{"compound": "ReAu3Cu", "space_group": "C2/c", "method": "r2SCAN", "density of states within about 0.2 eV of the Fermi level [states/eV per atom]": 0.431, "spin polarisation near the Fermi level [%]": 25.97, "largest spin moment on one atom [μB]": 1.936}